Na3CeSn2S6 (space group C2/m) by DFT (r2SCAN) -> Drude plasma energy ħΩ_p 1.43 eV, rms electron group velocity at E_F 1.96 ×10⁵ m/s, figure of merit ρ_0λ 57.2 ×10⁻¹⁶ Ω m², minimum plasma frequency 0.53 eV, max. plasma freq. 1.71 eV, resistivity–mean free path product along the best axis 40.4 ×10⁻¹⁶ Ω m²
CaAu2Zn4 (space group P42/mnm) by DFT (r2SCAN) -> Drude plasma energy ħΩ_p 5.89 eV, rms electron group velocity at E_F 9.23 ×10⁵ m/s, figure of merit ρ_0λ 13.8 ×10⁻¹⁶ Ω m², minimum plasma frequency 5.73 eV, max. plasma freq. 6.18 eV, resistivity–mean free path product along the best axis 13.3 ×10⁻¹⁶ Ω m²
VNi7Sb2As2 (space group I4/mmm) by DFT (r2SCAN) -> Drude plasma energy ħΩ_p 3.97 eV, rms electron group velocity at E_F 4.02 ×10⁵ m/s, figure of merit ρ_0λ 14.8 ×10⁻¹⁶ Ω m², minimum plasma frequency 1.36 eV, max. plasma freq. 4.76 eV, resistivity–mean free path product along the best axis 10.5 ×10⁻¹⁶ Ω m²
ScRhPtAl (space group F-43m) by DFT (r2SCAN) -> Drude plasma energy ħΩ_p 5.79 eV, rms electron group velocity at E_F 5.39 ×10⁵ m/s, figure of merit ρ_0λ 8.47 ×10⁻¹⁶ Ω m²